We ran PBEsol on argon replacing molybdenum at the 71-degree mixed (1/2)⟨111⟩ dislocation in cubic Mo (space group #229) (Burgers vector b = 1/2⟨111⟩, ξ = ⟨111⟩, glide on (110), linear defect density of 1 per 8.1 Å) and found that its shortest interatomic distance to Ar at the core is 2.55 angstrom, its q_Löwdin(Ar) at the dislocation core is 0.35 e, its distance from the dislocation core center to the most stable site is 2.1 angstrom and its excess Voronoi volume of its most stable site in the clean dislocation core is 12.4 %.
We ran HSE06 on r²SCAN+rVV10 geometries on rs-GaN with 12.5 cation% Zn and 12.5 cation% Ge (unstressed, disorder represented by a single Ga<sub>36</sub>Zn<sub>6</sub>Ge<sub>6</sub>N<sub>48</sub> quasirandom cell) (remark: the same calculation in r2SCAN+rVV10 missed its lab check) and found that its energy above the wurtzite phase is 874.8 meV per formula unit.
We ran r2SCAN on antipolar orthorhombic (Pbca) ZrO2 with Ca on 6.25% of the cation sites and Mo on 6.25% of the cation sites (stress-free, one quasi-random Zr28Ca2Mo2O64 cell) (remark: not checked against measurements) and found that its smallest of the three pseudocubic lattice parameters is 5.052 angstrom, its intermediate pseudocubic lattice constant is 5.109 angstrom and its longest edge of the pseudocubic cell is 5.265 angstrom.
When diffusion of the pair of substitutional W and a vacancy on Cu sites in bulk θ-CuAl2 is calculated with PBEsol (remark: not checked against measurements; the defect's lowest form includes an antisite, and might come apart; a path might leave an antisite behind), the E<sub>mig</sub> is 0.85 eV.
We ran DD-RSH-CAM on interstitial Ru in monoclinic WO<sub>3</sub> (space group #14) (remark: a lower state may be missing; a less sure level; may be too shallow; less sure for a partly filled d or f shell; this method missed its lab check) and found that its trap level E<sub>t</sub> − E<sub>v</sub> (2+/+) is 3.46 eV and its trap depth E<sub>c</sub> − E<sub>t</sub> (2+/+) is 0.40 eV.
When a Zr atom (in Cl2Zr; bonded to 2 Cl, and to 3 O of the surface) of the adsorbed product of the step O-H* + O-ZrCl3* → (O)2ZrCl2* + HCl (earlier: ZrCl4 binds at O-H and loses Cl as HCl) on hydroxylated α-Al<sub>2</sub>O<sub>3</sub>(0001) surface with 15.3 bridging OH groups per nm² (adsorbate coverage of 0.73 per nm²) is calculated with r²SCAN+rVV10 (remark: the product may have lower forms), the d<sub>min</sub>(Zr–Cl) is 2.48 angstrom, the d<sub>max</sub>(Zr–Cl) is 2.50 angstrom, the minimum Zr–O bond distance to the substrate is 1.91 angstrom, the longest Zr–O(surf) bond length is 2.23 angstrom and the height above the topmost non-hydrogen atom of the adsorbate-free surface is 1.1 angstrom.
We ran r²SCAN+rVV10 on the band of the W-F stretch of F bonded to W (mixed with the bend of OH bonded to two Zn; the lower in wavenumber of 2 such; 2 modes per cell) at the reacting site after the step O-H* + WF6 → O-WF5* + HF on a-InGaZnO<sub>4</sub> (6.9 OH/nm²) (in-plane cell area of 1.2 nm²) (remark: such values missed their lab check in r2SCAN+rVV10; one small patch, and a learned potential made the glass; the product may have lower forms) and found that its harmonic wavenumber of the lowest mode in the band is 609 cm^-1 and its maximum harmonic wavenumber among the band's modes is 636 cm^-1.
We ran ωB97M-V//ωB97X-D3(BJ) on the gas-phase dissociative ionization e⁻ + Hf(NMe2)4 → Hf(NMe2)3 + NMe2⁺ (rearranged) + 2 e⁻ (remark: not checked against measurements) and found that its thermochemical threshold at 0 K is 9.91 eV.